First-principles data

- CaGa4O7 (space group C2/c), (111) surface, ending in Ca over Ga, from the bulk band edges: HSE06 ionization energy 7.82 eV
- trigonal Ti₆O (space group P-31c), O_Ti–Ti_O double antisite, charge: 0: r2SCAN (remark: ends as another defect, in which an exchanged atom lies far from the site that it was given) formation energy of a close antisite pair 5.01 eV
- orthorhombic CaN₆ (space group Fddd), neutral vacancy on the N sublattice, 32h position, fractional coordinates 0.03, 0.31, 1.0, under nitrogen-rich conditions: r2SCAN unrelaxed defect formation energy 0.88 eV, total moment difference (final − initial) 1 Bohr magnetons
- monoclinic V₃LaO₉ (space group P2₁/m), La self-interstitial, at the chemical potential limit most favorable to the defect: r2SCAN with HSE06 band edges (remark: further charges may be stable) charge-state +3 formation energy (E_F at the VB maximum) -3.88 eV, charge-state +2 formation energy (E_F at the VB maximum) -1.19 eV, charge-state 0 formation energy (E_F at the VB maximum) 4.84 eV
- orthorhombic CuTiGe (space group Pnma), dilute B replacing Ge: r2SCAN (remark: with a chemical potential of -0.27 eV for the replaced atom) impurity solution energy relative to its pure element 0.34 eV
- orthorhombic GaLa₃O₆ (space group Cmc2₁), antisite Ga on the La sublattice, on the 8b lattice site at 0.19, 0.39, 0.04: HSE06 (remark: further charges may be stable) (2+/0) thermodynamic transition level above the valence band edge 1.45 eV, (2+/0) thermodynamic transition level below the conduction band edge 4.03 eV, (0/2-) thermodynamic transition level above the valence band edge 3.85 eV, (0/2-) thermodynamic transition level below the conduction band edge 1.63 eV
- Mg2SnSiP4 (space group I-4), Sb on Sn's site: r2SCAN with HSE06 band edges no. of unpaired e⁻ (charge +1) 0.00, no. of unpaired e⁻ (charge 0) 1, no. of unpaired e⁻ (charge -1) 0.00
- AgMgBr4 (space group P-1): r2SCAN+rVV10 net spin moment 0.00 μ_B/atom
- cubic Co₄TiMg (space group F-43m), (100)-oriented surface, terminated by half a plane of Mg over 2 Co: r2SCAN site-projected magnetic moment of the outermost Co atoms 1.82 Bohr magnetons, site-projected magnetic moment of the outermost Ti atoms 1.03 Bohr magnetons
- monoclinic ordered CuAlSe₁.₅S₀.₅ (space group C2), (001)-oriented surface, terminated by Cu over Se, from the bulk band edges: r2SCAN EA 3.52 eV
- orthorhombic TiLu₂O₅ (space group Pnma), (210)-oriented surface, terminated by 4 O over O: r2SCAN mean tensile surface stress (τ_11 + τ_22)/2 2.5 N/m
- GdNiIn2 (space group Cmcm), (001) surface, ending in In over GdNi: r2SCAN mean tensile surface stress (τ_11 + τ_22)/2 1.9 N/m